A neutral missing Ga atom (v<sub>Ga</sub>) in GaAl<sub>3</sub>N<sub>4</sub> (P-43m) (32-site supercell) was studied in PBE+rVV10L, where its M<sub>tot</sub> per cell equals 3 μ_B and its highest spin moment of any atom equals 0.422 μ_B.
A neutral missing Si atom (v<sub>Si</sub>) (site 4 of 4) in GeSi<sub>2</sub>N<sub>4</sub> (Pm) (28-site supercell) was studied in PBE+D3(BJ) (remark: doubtful), where its M<sub>tot</sub> per cell equals 0.367 μ_B and its highest spin moment of any atom equals 0.082 μ_B.